Simulation summary

With r2SCAN meta-GGA, we obtain for Ca2AsP3N8 in P1 an E_f of -0.75 eV per atom.
With r2SCAN meta-GGA, we obtain for KAuGe2 in P4/mmm a CBM effective mass of 0.39 mₑ.